{"compound": "F6 N1 O2 V1", "space_group": "Cmmm", "method": "HSE06+D3", "calculated energy band gap [eV]": 5.1}
{"compound": "O2 Rb5 Rh1 Se1", "space_group": "P4/mmm", "method": "DFT-LDA", "cell volume per atom [A^3/atom]": 30}
{"compound": "Ba1 Ni1 O6 Sb1 Sr1", "space_group": "F-43m", "system": "+1% biaxial strain in the (001) plane", "method": "SCAN+rVV10", "DOS near EF (about ±0.2 eV) [states/eV per atom]": 0.164}
{"compound": "Pt1 S6 Sn1 Zr1", "space_group": "P3m1", "system": "+1% biaxial strain in the (0001) plane, other dimensions held", "method": "ωB97X", "calculated direct band gap [eV]": 6.480}
{"compound": "Cs1 Se2 Yb1", "space_group": "P6₃/mmc", "method": "HSE", "remark": "4f levels left out", "calculated direct band gap [eV]": 3.413, "directionally averaged hole effective mass (harmonic mean) [m_0]": 0.528}
{"compound": "Ag4 Hf1 Sc3", "space_group": "I4/mmm", "system": "I4/mmm order with 50% unlike pairs", "method": "GGA-PBEsol", "longitudinal wave velocity of the polycrystalline aggregate [km/s]": 4.221, "polycrystalline transverse sound velocity [km/s]": 1.999, "ΘD (elastic) [K]": 249.8}
{"compound": "K3TeO4F", "space_group": "P-43m", "method": "TASK", "effective mass of electrons [m_0]": 1.66}
{"compound": "Ag4 C1 Se6 Si1", "space_group": "Pm", "method": "SCAN", "remark": "doubtful: the gap is so narrow that the bands may be crossed or inverted", "calculated direct band gap [eV]": 0.311}